Simulation summary

| crystal | case | theory | remark | result |
|---|---|---|---|---|
| alpha-quartz SiO2 | magnesium–phosphorus defect pair (Mg(Si)–P(Si)), total magnetic moment 1 μB for q = 0 and 0 μB for q = -1 | DD-r²SCAN | such values missed their lab check | vertical emission energy if radiative (electron capture at charge 0) 4.82 eV; vertical photoionization energy (electron release from charge -1) 8.07 eV; vertical emission energy if radiative (hole capture at charge -1) 2.51 eV; vertical photoionization energy (hole release from charge 0) 5.76 eV |
| hydroxylated monoclinic HfO2(-111), with 2.3 terminal OH and 2.3 bridging OH per nm² | C atom (in C16H41HfN4; bonded to 2 H, N and C; C-N 1.48 Å, C-C 1.52 Å; one of 3 alike) of reacted Hf(NEt2)4 (turned into C16H41HfN4 (with H from the slab, on O)), coverage 0.57 per nm² | r²SCAN+rVV10 | other products may be lower | shortest bond length C-H 1.09 Å; longest bond length C-H 1.11 Å; height above the adsorbate-free surface's top heavy atom 1.3 Å |